orthorhombic CuHgBeAlTe4 in P222_1, no. 17 / r2SCAN+rVV10 / net magnetization: 0.00 Bohr magnetons per atom
Ba4Ni3V(P2O7)4 in P1 / r2SCAN+U (remark: the magnetic order is undecided) / net magnetization: 0.11 Bohr magnetons per atom
tetragonal LuScTi4Ni8Pd10 in P4/mmm, no. 123 / DFT-r2SCAN / net magnetization: 0.00 Bohr magnetons per atom
Ca2BiI in I41/amd / r2SCAN+rVV10 / net magnetization: 0.00 Bohr magnetons per atom
monoclinic CsPd2Rh2O8 in C2/m, no. 12 / DFT-r2SCAN / net magnetization: 0.00 Bohr magnetons per atom
rhombohedral Li15CuAl16O32 in R-3m, no. 166 / DFT-HSE06 / net magnetization: 0.00 Bohr magnetons per atom
tetragonal CuTiRuO6 in P4_2nm, no. 102 / DFT-r2SCAN / net magnetization: 0.11 Bohr magnetons per atom
orthorhombic (As4S4)(S8)4 in C222, no. 21 / r2SCAN+rVV10 / net magnetization: 0.00 Bohr magnetons per atom
trigonal Ca2Tl3InN in P3m1, no. 156 / r2SCAN+rVV10 / net magnetization: 0.00 Bohr magnetons per atom
orthorhombic CsZnPH4Br4 in Pnma, no. 62 / DFT-r2SCAN / net magnetization: 0.00 Bohr magnetons per atom
orthorhombic BaTe in Cmcm, no. 63 / HSE06+D3 / net magnetization: 0.00 Bohr magnetons per atom
cubic LiIrGa2 in Fm-3m, no. 225 / DFT-r2SCAN / net magnetization: 0.00 Bohr magnetons per atom
monoclinic Nd8(CN2)3N6 in P2_1/m, no. 11 / DFT-HSE06 (remark: 4f moments left out) / net magnetization: 0.00 Bohr magnetons per atom
trigonal Ca6Ag2SbTe9 in P-31m, no. 162 / DFT-r2SCAN / net magnetization: 0.00 Bohr magnetons per atom
trigonal Li13MgScZr6N14 in P3, no. 143 / DFT-r2SCAN / net magnetization: 0.00 Bohr magnetons per atom
rhombohedral Sr15SiO16 in R3m, no. 160 / DFT-r2SCAN / net magnetization: 0.00 Bohr magnetons per atom